Computed values

ωB97X-D3(BJ) predicts that the gas-phase addition MoO2(acac)2 + BH3 → MoH(O)(BH2O)(acac)2 (acac: acetylacetonate) has a d(B–H) of the broken bond in the product of 2.49 angstrom, a Mayer's bond order for the ruptured boron-hydrogen bond in the reaction product of 0.00, an interatomic distance R(Mo-H) of the newly created bond in the product of 1.64 angstrom, a MBO(Mo–H) for the new bond in the product of 0.94, an interatomic distance R(B-O) of the newly created bond in the product of 1.33 angstrom and a MBO(B–O) for the new bond in the product of 1.32.